At the r2SCAN level, full-Heusler Fe2SiTi (elements: Fe and Ti) shows an energy of the cheapest swap of Fe and Ti of 3.19 eV.